cubic perovskite CsCdF3 [#221]
functional: DFT-PBEsol
Poisson's ratio (Voigt–Reuss–Hill average): 0.318
longitudinal wave velocity of the polycrystalline aggregate: 4.212 km/s
speed of sound (shear waves, polycrystal): 2.175 km/s
Debye temperature from elastic wave velocities: 277.7 K
measured: Poisson's ratio = 0.307 (perovskite (cubic), 298 K, Hill average from single-crystal constants, ultrasonic pulse), longitudinal speed of sound = 4.226 km/s (perovskite (cubic), 298 K, Hill average from single-crystal constants, ultrasonic pulse), Debye temperature = 284.2 K (perovskite (cubic), 298 K, from elastic constants, from room-temperature elastic constants, Hill average)